Crystal  System  Theory  Remark  Result
amorphous In-Ga-Zn-O (In:Ga:Zn = 2:1:1)  In atom (bonded to 5 O at 2.05 to 2.20 Å), pristine, quenched model 7  r²SCAN with semicore states  such values missed their lab check, which had only other elements; a learned potential made the glass; the sign means little, as η is near 1  quadrupole coupling C_Q of ¹¹⁵In 152 MHz
amorphous In-Ga-Zn-O (In:Ga:Zn = 4:2:3)  In atom (bonded to 6 O; 2.58 Å from the defect) at interstitial H (charge +1; as a hydroxyl; nearest metals Zn at 2.3 Å, In at 2.6 Å, In at 2.6 Å, Zn at 2.6 Å and In at 3.0 Å)  r²SCAN  such values missed their lab check, which had only other elements; a learned potential made the glass; the structure isn't a minimum in HSE06; includes a lasting rearrangement of the glass  quadrupole coupling C_Q of ¹¹⁵In 161 MHz; field-gradient asymmetry η 0.42
a-InGaZnO4 obtained at a quenching rate of 270 K ps⁻¹  In atom (bonded to 5 O and 1 H; to 5 O without the defect; 1.94 Å from the defect) at interstitial H (charge -1; as H on metal; nearest metals Zn at 1.7 Å, In at 1.9 Å, Ga at 2.9 Å, In at 3.1 Å and Ga at 3.5 Å)  HSE06 on r²SCAN geometries  such values missed their lab check, which had only other elements; a learned potential made the glass; usually not the lowest form at this charge; includes a lasting rearrangement of the glass  quadrupole coupling C_Q of ¹¹⁵In 121 MHz
In-Ga-O in the amorphous phase (In:Ga at. ratio 1:1)  In atom (bonded to 6 O; 3.68 Å from the defect) at interstitial H (charge +1; as a hydroxyl; nearest metals Ga at 2.4 Å, In at 2.7 Å, In at 2.8 Å, Ga at 3.1 Å and Ga at 3.3 Å)  r²SCAN  such values missed their lab check, which had only other elements; a learned potential made the glass  quadrupole coupling C_Q of ¹¹⁵In 255 MHz; field-gradient asymmetry η 0.82
amorphous In-Ga-Zn oxide (In:Ga:Zn = 1:1:2)  In atom (bonded to 6 O; 3.77 Å from the defect) at interstitial H (charge +1; as a hydroxyl; nearest metals Ga at 2.3 Å, Zn at 2.4 Å, Ga at 2.7 Å, Zn at 2.9 Å and Ga at 3.6 Å)  HSE06 on r²SCAN geometries  such values missed their lab check, which had only other elements; a learned potential made the glass  quadrupole coupling C_Q of ¹¹⁵In -175 MHz
In-Zn-O in the amorphous phase (In:Zn at. ratio 1:1)  In atom (bonded to 6 O; 3.61 Å from the defect) at an O vacancy (charge +2; the missing O was bonded to 1 In and 3 Zn; nearest metals Zn at 2.0 Å, Zn at 2.2 Å, Zn at 2.5 Å, In at 2.6 Å and Zn at 3.4 Å)  HSE06 on r²SCAN geometries  such values missed their lab check, which had only other elements; a learned potential made the glass  quadrupole coupling C_Q of ¹¹⁵In 228 MHz
amorphous In-Ga-Zn oxide (In:Ga:Zn = 3:1:1)  In atom (with a share of the trapped electrons; neighbours O at 2.16, 2.20, 2.25 and 2.27 Å; nearest metal In at 2.78 Å; 1.99 Å from the defect) at an O vacancy holding one H (charge -1; as H on metal; the missing O was bonded to 3 In; nearest metals In at 1.8 Å, In at 2.0 Å, In at 2.5 Å, Zn at 2.6 Å and In at 3.6 Å)  HSE06 on r²SCAN geometries  such values missed their lab check, which had only other elements; a learned potential made the glass; metals trap two of the electrons, and in HSE06 such forms are almost never as stable as charge +1  quadrupole coupling C_Q of ¹¹⁵In -182 MHz; field-gradient asymmetry η 0.77
amorphous In-Ga oxide (In:Ga = 3:1)  In atom (bonded to 6 O; to 5 O without the defect; 3.86 Å from the defect) at interstitial H (charge -1; as H on metal; nearest metals Ga at 1.5 Å, In at 2.3 Å, In at 2.5 Å, In at 3.3 Å and Ga at 3.4 Å)  HSE06 on r²SCAN geometries  such values missed their lab check, which had only other elements; a learned potential made the glass; usually not the lowest form at this charge; includes a lasting rearrangement of the glass  quadrupole coupling C_Q of ¹¹⁵In 257 MHz
amorphous In-Ga-Zn oxide (In:Ga:Zn = 3:1:2)  In atom (bonded to 4 O; 3.35 Å from the defect) at interstitial H (charge -1; as H on metal; nearest metals In at 1.7 Å, Ga at 2.9 Å, In at 3.0 Å, In at 3.4 Å and In at 3.4 Å)  HSE06 on r²SCAN geometries  such values missed their lab check, which had only other elements; a learned potential made the glass; usually not the lowest form at this charge; the sign means little, as η is near 1  quadrupole coupling C_Q of ¹¹⁵In -293 MHz
amorphous-phase In2O3  In atom (bonded to 6 O at 2.10 to 2.28 Å), pristine, quenched model 3  r²SCAN with semicore states  such values missed their lab check, which had only other elements; a learned potential made the glass  quadrupole coupling C_Q of ¹¹⁵In 140 MHz
amorphous In-Ga-Zn-O (In:Ga:Zn = 10:1:1)  In atom (bonded to 6 O; 3.97 Å from the defect) at interstitial H (charge -1; as H on metal; nearest metals In at 1.8 Å, In at 2.1 Å, In at 2.9 Å, In at 2.9 Å and In at 3.2 Å)  r²SCAN  such values missed their lab check, which had only other elements; a learned potential made the glass; usually not the lowest form at this charge  quadrupole coupling C_Q of ¹¹⁵In -209 MHz; field-gradient asymmetry η 0.63
amorphous In-Ga-Zn-O (In:Ga:Zn = 2:2:1)  In atom (bonded to 6 O at 2.07 to 2.39 Å), pristine, quenched model 1  LAK on r²SCAN geometries  such values missed their lab check, which had only other elements; a learned potential made the glass; the sign means little, as η is near 1  quadrupole coupling C_Q of ¹¹⁵In -278 MHz
amorphous In-Zn oxide (In:Zn = 5:1)  In atom (bonded to 6 O; 2.65 Å from the defect) at interstitial H (charge +1; as a hydroxyl; nearest metals In at 2.6 Å, In at 2.7 Å, In at 2.7 Å, In at 2.8 Å and In at 3.0 Å)  LAK on r²SCAN geometries  such values missed their lab check, which had only other elements; a learned potential made the glass  quadrupole coupling C_Q of ¹¹⁵In -86 MHz
amorphous In-Zn oxide (In:Zn = 1:3)  In atom (bonded to 6 O; 3.43 Å from the defect) at interstitial H (charge -1; as H on metal; nearest metals Zn at 1.8 Å, Zn at 1.9 Å, In at 2.1 Å, Zn at 2.9 Å and Zn at 3.0 Å)  HSE06 on r²SCAN geometries  such values missed their lab check, which had only other elements; a learned potential made the glass; usually not the lowest form at this charge; the sign means little, as η is near 1  quadrupole coupling C_Q of ¹¹⁵In 172 MHz
amorphous In-Ga-Zn oxide (In:Ga:Zn = 4:1:1)  In atom (bonded to 5 O at 2.08 to 2.24 Å), defect-free, quenched sample 1  LAK on r²SCAN geometries  such values missed their lab check, which had only other elements; a learned potential made the glass  quadrupole coupling C_Q of ¹¹⁵In 279 MHz
amorphous In-Ga-Zn-O (In:Ga:Zn = 1:2:1)  In atom (bonded to 6 O; 3.78 Å from the defect) at an O vacancy holding one H (charge -1; as H on metal; the missing O was bonded to 3 In and 1 Ga; nearest metals Ga at 2.3 Å, In at 2.3 Å, In at 2.4 Å, In at 2.5 Å and Zn at 3.1 Å)  HSE06 on r²SCAN geometries  such values missed their lab check, which had only other elements; a learned potential made the glass; it may ionize in a larger cell; metals trap two of the electrons, and in HSE06 such forms are almost never as stable as charge +1; includes a lasting rearrangement of the glass; the sign means little, as η is near 1  quadrupole coupling C_Q of ¹¹⁵In 226 MHz
In-Zn-O in the amorphous phase (In:Zn at. ratio 1:5)  In atom (bonded to 5 O at 2.09 to 2.26 Å), pristine, quenched model 2  LAK on r²SCAN geometries  such values missed their lab check, which had only other elements; a learned potential made the glass; the sign means little, as η is near 1  quadrupole coupling C_Q of ¹¹⁵In 173 MHz
amorphous In-Ga-Zn oxide (In:Ga:Zn = 5:1:3)  In atom (bonded to 5 O at 2.03 to 2.27 Å), defect-free, quenched sample 4  r²SCAN with semicore states  such values missed their lab check, which had only other elements; a learned potential made the glass  quadrupole coupling C_Q of ¹¹⁵In -234 MHz
amorphous In-Ga-Zn oxide (In:Ga:Zn = 1:3:6)  In atom (bonded to 6 O; 3.39 Å from the defect) at interstitial H (charge -1; as H on metal; nearest metals Zn at 1.7 Å, In at 1.8 Å, In at 2.7 Å, Zn at 3.3 Å and In at 3.4 Å)  HSE06 on r²SCAN geometries  such values missed their lab check, which had only other elements; a learned potential made the glass; usually not the lowest form at this charge  quadrupole coupling C_Q of ¹¹⁵In -227 MHz